Mg4GeTe3S2 [Cm, #8]; HSE12s; calculated band gap 0.60 eV
Cu2B2STe3 [C2, #5]; LDA; mean atomic volume 18.8 Å³/atom
ordered HgTe0.5Se0.5 [P-4m2, #115]; vdW-DF3-opt1; mean atomic volume 32.3 Å³/atom
MnTiF6 (manganese hexafluorotitanate) [Fm-3m, #225], +1% uniaxial strain along [111]; MACE-MPA-0 (machine-learned potential) (remark: without LO-TO splitting); ω_max(Γ) 627 1/cm
YInSc2Te2 [P4mm, #99], +0.8% biaxial strain in the (001) plane; GGA-PBEsol; wavenumber of the lowest-lying optical phonon at the Brillouin zone centre (negative if imaginary) 37.31 1/cm
ScZrRh2 [Fm-3m, #225]; rev-vdW-DF2; bulk modulus K 161 GPa
CsAuZnSe2 [Cmme, #67], +1.12% shear strain between [001] and [100]; AM05; strain energy per atom 0.152 meV per atom; shear component of the stress tensor 0.143 GPa
Co7Al2 [P-3m1, #164]; r²SCAN; mean density of states in a window of roughly ±0.2 eV centred on EF 0.806 states/eV per atom; spin polarization near EF -61.70 %; Voigt–Reuss–Hill shear modulus 98.30 GPa; polycrystalline Young's modulus (Hill) 249.2 GPa; C11 344.4 GPa; C12 121.8 GPa
BaScGeF [P4/nmm, #129], +2% biaxial strain in the (110) plane, other dimensions held; r²SCAN (remark: doubtful); orientationally averaged electronic relative permittivity εr,∞ 7.975; polarization-averaged long-wavelength refractive index 2.824
VSeTe [C2/m, #12]; GGA-PBEsol; ΔEf -0.52 eV atom⁻¹
La2Ag3Ga [Cm, #8]; AM05; mean density of states in a window of roughly ±0.2 eV centred on EF 0.747 states/eV per atom
RbLiZnS2 [I-4m2, #119]; SCAN0; calculated minimum direct band gap 4.735 eV